* MgAl(HPO4)(PO4)·2H2O (P21): r2SCAN energy separation between the two highest valence bands 0.00 eV